LaAuS<sub>2</sub> (lanthanum gold sulfide) [C2/m, #12], (010) face, 6.9 Å slab by DFT-r2SCAN -> mean NN distance 2.427 Å, vertical distance between the film's topmost and bottommost nuclei 4.574 Å, closest atom–atom distance 2.274 Å
YScRuAg intermetallic [P4mm, #99], (110) face, 11.7 Å slab by DFT-r2SCAN -> mean NN distance 2.770 Å, vertical distance between the film's topmost and bottommost nuclei 9.794 Å, closest atom–atom distance 2.588 Å
HfZrCTe(11-20) slab [P-3m1, #164], 3.5 Å slab by DFT-r2SCAN -> mean NN distance 2.363 Å, vertical distance between the film's topmost and bottommost nuclei 3.587 Å, closest atom–atom distance 2.167 Å
Mn<sub>2</sub>Fe<sub>3</sub>Co<sub>2</sub> intermetallic [C2/m, #12], (110) face, 11.4 Å slab by DFT-r2SCAN -> mean NN distance 2.410 Å, vertical distance between the film's topmost and bottommost nuclei 10.84 Å, closest atom–atom distance 2.270 Å